Calculated properties

Compound  Symmetry  Method  Result
IrSeF  R3m  PET-MAD-S 1.6+D3(BJ) (machine-learned potential)  maximum phonon frequency at Γ (simulation cell) 302.5 cm-1
SnCuPdZn  I-4m2  r²SCAN+SOC  ΔHf -0.19 eV per atom